| crystal | space group | method | calculated minimum direct band gap [eV] |
|---|---|---|---|
| Bi₂WO₆ (bismuth tungsten oxide) | Aea2 | HSE06 hybrid DFT | 3.14 |
| ordered In₀.₅Ga₀.₅Se₀.₅S₀.₅ | P-3m1 | HSE06 hybrid DFT | 1.70 |